Simulation summary

Crystal	Functional	Result
C2/m NbAs2(20-1) on P4/nmm LiOH(001)	r²SCAN+rVV10	shortest nearest-neighbour distance across the interface 2.30 Å; potential step due to the interface dipole 2.14 eV
orthorhombic PtGe(001) grown on B1 LiF(100)	r²SCAN+rVV10	shortest nearest-neighbour distance across the interface 2.85 Å; potential step due to the interface dipole 0.555 eV
hexagonal ZnO(0001)B grown on cubic Si(111), lattice match 3	r²SCAN+rVV10	shortest nearest-neighbour distance across the interface 1.71 Å
3C-Ag(111) grown on hexagonal ZnO(11-20)	r²SCAN+rVV10	shortest nearest-neighbour distance across the interface 2.35 Å; potential step due to the interface dipole -0.504 eV
bct In(101) grown on tetragonal LaOCl(001)	r²SCAN+rVV10	shortest nearest-neighbour distance across the interface 3.24 Å; potential step due to the interface dipole 0.0522 eV
cubic ZrRh3(110) grown on monoclinic ScAl3N4(010) [wurtzite (11-20)]	r²SCAN+rVV10	shortest nearest-neighbour distance across the interface 2.08 Å; potential step due to the interface dipole 0.946 eV
Fm-3m HfC(100) on Pmc21 AlGaN2(100) [wurtzite (11-20)], fit 2	r²SCAN+rVV10	shortest nearest-neighbour distance across the interface 2.15 Å; potential step due to the interface dipole -0.300 eV
trigonal NiTe2(0001) grown on orthorhombic MoO3(100)	r²SCAN+rVV10	shortest nearest-neighbour distance across the interface 3.03 Å; potential step due to the interface dipole -2.00 eV
hexagonal MnSb(10-10) grown on cubic NaBr(100), lattice match 2	r²SCAN+rVV10	shortest nearest-neighbour distance across the interface 3.55 Å; potential step due to the interface dipole 0.258 eV
P-3m1 Ti2O(01-11) on P63mc AlN(11-20), fit 2	r²SCAN+rVV10	shortest nearest-neighbour distance across the interface 1.83 Å; potential step due to the interface dipole 0.275 eV
Mn5Si3-type Ti5Si3(0001) grown on hexagonal Si3N4(0001)	r²SCAN+rVV10	shortest nearest-neighbour distance across the interface 2.10 Å; potential step due to the interface dipole -1.23 eV
tetragonal Ti5Te4(110) grown on tetragonal GeO2(100)	r²SCAN+rVV10	shortest nearest-neighbour distance across the interface 1.99 Å; potential step due to the interface dipole -2.08 eV
C49 ZrSi2(010) grown on cubic ZnS(100), lattice match 2	r²SCAN+rVV10	shortest nearest-neighbour distance across the interface 2.71 Å; potential step due to the interface dipole -0.140 eV
3C-Ag(110) grown on tetragonal LaCuOS(102)	r²SCAN+rVV10	shortest nearest-neighbour distance across the interface 2.33 Å; potential step due to the interface dipole 0.789 eV
Pm-3m FeCo(110) on Pn-3m SiC2N4(110)	r²SCAN+rVV10	shortest nearest-neighbour distance across the interface 2.02 Å; potential step due to the interface dipole 0.510 eV
Pnma TiSi(210) on Pmc21 AlGaN2(010) [wurtzite (10-10)]	r²SCAN+rVV10	shortest nearest-neighbour distance across the interface 1.83 Å; potential step due to the interface dipole 0.101 eV
rutile-type RuO2(110) grown on orthorhombic Na2PtO2(010)	r²SCAN+rVV10	shortest nearest-neighbour distance across the interface 2.20 Å; potential step due to the interface dipole 1.72 eV
face-centered cubic Au(111) grown on cubic GaSb(110), lattice match 3	r²SCAN+rVV10	shortest nearest-neighbour distance across the interface 2.54 Å; potential step due to the interface dipole 0.900 eV
cubic TiN(100) grown on orthorhombic BaZnF4(110), lattice match 2	r²SCAN+rVV10	shortest nearest-neighbour distance across the interface 1.97 Å; potential step due to the interface dipole -0.245 eV
Pm-3m TaIr3(100) on Pnma CaZrO3(010)	r²SCAN+rVV10	shortest nearest-neighbour distance across the interface 1.99 Å; potential step due to the interface dipole 1.54 eV
rhombohedral Ti8C5(0001) grown on rhombohedral B6P(0001)	r²SCAN+rVV10	shortest nearest-neighbour distance across the interface 2.32 Å; potential step due to the interface dipole 0.0981 eV
W5Si3-type V5Si3(100) grown on B1 MgO(100)	r²SCAN+rVV10	shortest nearest-neighbour distance across the interface 2.15 Å; potential step due to the interface dipole 2.13 eV
marcasite-type NiSb2(110) grown on orthorhombic MoO3(100)	r²SCAN+rVV10	shortest nearest-neighbour distance across the interface 1.95 Å; potential step due to the interface dipole -1.87 eV
tetragonal Ti5Si4(001) grown on cubic BAs(100)	r²SCAN+rVV10	shortest nearest-neighbour distance across the interface 2.08 Å; potential step due to the interface dipole -0.981 eV
3C-Ag(100) grown on cubic Y3Al5O12(110)	r²SCAN+rVV10	shortest nearest-neighbour distance across the interface 2.25 Å
marcasite-type NiSb2(010) grown on β-TeO3(01-12), lattice match 2	r²SCAN+rVV10	shortest nearest-neighbour distance across the interface 1.93 Å; potential step due to the interface dipole -3.39 eV
P63/mmc Ti2AlN(10-10) on P63mc ZnO(10-10)	r²SCAN+rVV10	shortest nearest-neighbour distance across the interface 1.82 Å; potential step due to the interface dipole -0.414 eV
orthorhombic ZrGe2(010) grown on TiO2(112) (I41/amd)	r²SCAN+rVV10	shortest nearest-neighbour distance across the interface 2.04 Å; potential step due to the interface dipole -1.67 eV
inverse perovskite Ti3AlN(110) grown on zinc-blende BN(110)	r²SCAN+rVV10	shortest nearest-neighbour distance across the interface 1.93 Å; potential step due to the interface dipole -1.65 eV
cubic Ti2C(100) grown on cubic SrS(100)	r²SCAN+rVV10	shortest nearest-neighbour distance across the interface 2.53 Å; potential step due to the interface dipole 1.59 eV
Fm-3m Ag(100) on P42/mnm MgSb2O6(100)	r²SCAN+rVV10	shortest nearest-neighbour distance across the interface 2.22 Å; potential step due to the interface dipole -2.23 eV
Fe2P-type Pd2Si(10-10) grown on orthorhombic Si2CN4(100)	r²SCAN+rVV10	shortest nearest-neighbour distance across the interface 1.76 Å